At the DFT-HSE06 level, ordered Sn0.2Ge0.8S0.4Se0.6 [R3m] shows a computed maximum bandgap in the neighbourhood of the Fermi energy of 0.343 eV and a computed E_gap (HOMO-LUMO) of 0.343 eV.
At the DFT-PBEsol level, the (0 1 0) surface plane of WTi2 [P2_1/m] (t_film = 6.7 Å) shows a γ_surf of 2.34 J/m².
According to PBEsol+DMFT, Cd3ZnRhY [R3m] has a largest persistent d-electron local moment in the paramagnet of 0.000 μ_B and a max. d-shell μ_inst of 1.117 μ_B.
According to DFT-r2SCAN, vanadium incorporated on the Nb sublattice (site 1 of 2) in Sn2MoNb5 [P-4m2] (10% V-doped) has an average DOS within approximately ±0.4 eV of the Fermi level of 0.964 states/eV per atom.
According to HSE12s, the (1 1 0) surface plane of InBi3Se6 [Cmc2_1] (t_film = 8.9 Å) has an E_vac − E_VBM of 6.01 eV.
At the DSH level, a neutral Al vacancy (site 4 of 4) in InGa2Al4N7 [R3m] (42-atom cell) shows a computed E_gap (HOMO-LUMO) of 0.898 eV, a total spin moment m_s of the cell of 3 μ_B and a largest local magnetic moment (spin contribution) of 0.708 μ_B.
According to DFT-HSE06, the (111) surface of Ni6Zn2N [Fm-3m] (4.2 Å film) has an average DOS within approximately ±0.2 eV of the Fermi level of 0.531 states/eV per atom.
According to DFT-r2SCAN, the (100) surface of CoTe2 [C2/m] (9.6 Å film) has an average DOS within approximately ±0.2 eV of the Fermi level of 0.607 states/eV per atom.
At the WC level, Zn5Rh2La [Immm] shows an average DOS within approximately ±0.4 eV of the Fermi level of 0.467 states/eV per atom.
According to MS0, AlMg4Ca5 [P4/mmm] has an average DOS within approximately ±0.2 eV of the Fermi level of 0.713 states/eV per atom.
According to DFT-r2SCAN, the (1 0 0) surface plane of PdLaMgSi2 [I-4m2] (t_film = 8.3 Å) has an average nearest-neighbor distance of 2.599 Å, a vertical distance between the film's topmost and bottommost nuclei of 6.782 Å and a separation of the closest pair of atoms of 2.343 Å.
At the DFT-HSE06 level, AlCuPtTi [F-43m] (remark: doubtful: it includes the strain energy of another functional's geometry) shows a formation energy of -0.84 eV/atom.
According to DFT-HSE06, the (1 1 0) surface plane of ordered AgCl0.5Br0.5 [Fmm2] (t_film = 8.1 Å) has a computed band-gap energy of 3.48 eV.
At the HISS level, YBa2S3 [P-3m1] shows an average DOS within approximately ±0.2 eV of the Fermi level of 0.272 states/eV per atom.
At the r2SCAN+rVV10 level, Co incorporated on the Ag sublattice in AgNCO [R-3] (8.33% Co-doped) shows a computed maximum bandgap in the neighbourhood of the Fermi energy of 1.889 eV and a computed E_gap (HOMO-LUMO) of 1.889 eV.
At the DFT-PBEsol level, Si incorporated on the Ti sublattice in Ni4Ti3 [R-3] (site fraction 1/12) shows a substitutional energy of -0.59 eV.